Simulation summary

- amorphous In-Ga-O with In:Ga = 2:1, O atom (bonded to 3 In; 3.74 Å from the defect) at interstitial H (charge +1; as a hydroxyl; nearest metals In at 2.3 Å, Ga at 2.4 Å, Ga at 2.7 Å, In at 3.0 Å and In at 3.2 Å): DFT-r2SCAN (remark: such values missed their lab check; a learned potential made the glass) ¹⁷O quadrupole coupling C_Q (eQV_zz/h) 4.87 MHz, quadrupole asymmetry parameter η 0.15
- hydroxylated α-Al₂O₃(0001) surface with 15.3 bridging OH groups per nm², band of the bend of OH bonded to two Al (mixed with the bend of OH bonded to two Al and Mo; the 2nd highest in wavenumber of 3 such; 5 modes per cell) at the reacting site after the step O-H* + O-MoF5* → (O)2MoF4* + HF (earlier: MoF6 binds at O-H and loses F as HF), 1.4 nm² cell: r2SCAN+rVV10 (remark: not checked against measurements; the product may have lower forms) per-cell infrared absorption intensity for light polarized normal to the surface 31 km/mol
- parallel two-layer GaS with the top layer sliding from BccB to CaaC over an AbbA bottom layer, at -2% biaxial strain, sites lettered from the bottom, anions in capitals: optB86b-vdW (remark: not checked against measurements) a (fixed at the monolayer value for the given strain) 3.520 Å, change in the vacuum-to-vacuum electric potential difference, top minus bottom 34.2 mV, switchable 2D sheet polarization (half the size of the change in dipole per area normal to the plane) 0.152 pC/m, maximum interlayer shear stress 281 MPa, second-order 2D elastic constant C11 of a single sheet 99.1 N/m, second-order 2D elastic constant C12 of a single sheet 26.2 N/m
- cubic Sc2O3 (Ia-3), Al on Sc's site next to F on O's site, in its lowest form at each charge: DFT-HSE06 (remark: the supercell may bias an open shell's anisotropy; not checked against measurements) (dE_f/dε_∥)_min over orientations, (001) biaxial strain, tension positive, q = 0 56 meV/%, upper bound over defect orientations of the formation energy change per unit tensile biaxial strain in the (001) plane, defect charge 0 76 meV/%, strain derivative of the defect formation energy for uniaxial stress along [110] (tensile strain positive), charge state 0, minimum over defect orientations 8 meV/%, highest slope of formation energy vs. tensile strain among defect orientations, uniaxial stress along [110], charge 0 50 meV/%
- HfO₂ (amorphous, 6.7 surface F per nm²), C atom (bonded to 3 H and C; one of 2 alike) of intact adsorbed iPrOH, coverage 0.84 per nm²: HSE06 ΔSCF on r2SCAN+rVV10 geometries (remark: its lab check passed, but had no case like this; one small patch, and a learned potential made the glass; the surface is metastable, as it has a lower form; a bond of the surface opens) binding energy E_b of the carbon 1s level with respect to the vacuum level of the surface without adsorbates (calibrated to one measured line) 290.87 eV
- bixbyite In2O3 (Ia-3), Mg on In's site next to Mg on In's site, charge -1, spin 1/2, on the In site with 6 O at a mean 2.18 Å and the In site with 6 O at a mean 2.19 Å, about C1 symmetry, nucleus: In with 6 O at 2.12 to 2.27 Å, 2.27 Å from the atom with the most spin: DD-PBE0 on HSE06 geometries (remark: this charge is never the stable one) ¹¹⁵In nuclear quadrupole coupling constant 170 MHz, spin density integrated over the atom's Voronoi cell -0.006 electrons
- the reaction RuCl2(CO)3* → RuCl2(CO)2* + CO* on Ru(0001) precovered with 15.7 Zn per nm², 1.02 nm² cell: harmonic transition-state theory on optB88-vdW//rev-vdW-DF2 (remark: the same calculation in rev-vdW-DF2 missed its lab check on clean surfaces' barriers; it may split as it lands; may be too fast, as any rise to the separated fragments isn't counted) log10(k_f/s⁻¹) at 200 °C 1.1, log10(k_f/s⁻¹) at 300 °C 3.2, log10(k_f/s⁻¹) at 400 °C 4.7
- atomic H adsorbed on Rh(111) precovered with 2.5 Me-amd per nm², 1.57 nm² cell, Me-amd: N,N'-dimethylacetamidinate: rev-vdW-DF2 (remark: this method missed its lab check on clean surfaces) formation energy relative to H₂(g) -0.51 eV
- non-crystalline In–Ga–Zn oxide with [In]:[Ga]:[Zn] = 1:1:2, O atom (bonded to 2 Ga and 1 Zn; 3.50 Å from the defect) at an O vacancy with one H 4.8 Å away (charge -1; as H on metal; the missing O was bonded to 1 In and 2 Zn; the metals nearest to the vacant site are In at 1.4 Å, Zn at 2.0 Å, Zn at 2.5 Å, Zn at 3.1 Å and Zn at 3.3 Å): DFT-r2SCAN (remark: not checked against measurements; a learned potential made the glass; metals trap two of the electrons, and in HSE06 such forms are almost never as stable as charge +1; without the cell's charged background, about 0.2 eV higher per unit of positive charge; with the core hole its sign may differ) initial-state oxygen 1s core-electron binding energy minus its mean value in the film without defects -0.20 eV, defect-induced initial-state shift in the O 1s binding energy of the same atom -0.62 eV
- clean GaN(101̄0), O atom (bonded to H and C, and to Ga of the surface; donating an H bond to N) of intact adsorbed iPrOH, coverage 1.01 per nm²: PBEsol ΔSCF on r2SCAN+rVV10 geometries (remark: not checked against measurements; at best metastable, as a reacted form is lower) core-electron binding-energy shift of O 1s relative to O bonded to H and C in isopropanol vapour -1.00 eV
- reaction PhMe* → cyclo[C(CH2)CHCHCHCHCH]* + H* on Mo(110): harmonic transition-state theory on RPBE//rev-vdW-DF2 log₁₀ of the surface reaction probability per collision from the gas phase at 300 °C -0.3
- zincite (zinc oxide), copper substituting for zinc paired with a zinc vacancy defect, net spin 2 μB at charge -1 and 1 μB at charge -2, in a metastable form at charge -1: DD-r2SCAN (remark: the carrier changes its orbital on the way; from an extrapolated curve; such barriers missed their lab check, and real ones can be far lower) classical hole capture barrier at charge -2 from the configuration coordinate diagram 0.29 eV
- cubic Y2O3 (Ia-3), Ca on Y's site next to interstitial H, charge 0, on the Y site with 6 O at 2.28 Å: DFT-r2SCAN (remark: such values missed their lab check, which had only other elements) initial-state Y 3d core-level binding energy shift relative to the pristine crystal for an atom 2.9 Å from the defect center 0.08 eV, initial-state Y 3d core-level binding energy shift relative to the pristine crystal for an atom 3.1 Å from the defect center -0.13 eV, initial-state Y 3d core-level binding energy shift relative to the pristine crystal for an atom 3.2 Å from the defect center 0.08 eV, initial-state Y 3d core-level binding-energy shift relative to the perfect crystal (single atom 3.4 Å from the defect center, lower value of the 2 inequivalent sites at that distance) -0.03 eV, Y 3d BE shift vs. defect-free bulk in the initial-state approximation (single atom 3.4 Å from the defect centre, higher-valued of 2 environments at this distance) 0.23 eV, initial-state Y 3d core-level binding energy shift relative to the pristine crystal for an atom 4.1 Å from the defect center -0.12 eV
- non-crystalline In–Ga–Zn oxide with [In]:[Ga]:[Zn] = 2:1:3, In atom (bonded to 5 O at 2.11 to 2.25 Å), defect-free, quenched sample 4: DFT-r2SCAN (remark: such values missed their lab check, which had only other elements; a learned potential made the glass) indium-115 quadrupolar coupling C_Q 208 MHz, quadrupole asymmetry parameter η 0.60
- amorphous Ga₂O₃, Ga atom (bonded to 4 O; 2.62 Å from the defect) at an O vacancy holding one H (charge +1; as H on metal; the missing O was bonded to 3 Ga; nearest metals Ga at 1.9 Å, Ga at 2.2 Å, Ga at 2.6 Å, Ga at 2.7 Å and Ga at 2.9 Å): HSE06 on r2SCAN geometries (remark: such values missed their lab check; a learned potential made the glass) ⁷¹Ga C_Q 29.0 MHz
- an In dangling bond (backed by two P and one O) near the interface of Al2O3 on In-terminated InP(001), 0.5 Å into the InP from interface 1, the upper cation-terminated (001) face of InP against Al2O3, total charge 0, reaction: In-H → bare In + H on a nearby anion: r2SCAN + harmonic transition-state theory (remark: one path at one site in one model; only H's modes are counted; no tunnelling; not checked against measurements) forward-rate isotope ratio, H over D, at T = 125 °C 1.8, forward-rate isotope ratio, H over D, at T = 400 °C 1.6, deuterium kinetic isotope effect (k_H/k_D) for the backward reaction at 125 °C 4.5, deuterium kinetic isotope effect (k_H/k_D) for the backward reaction at 400 °C 2.5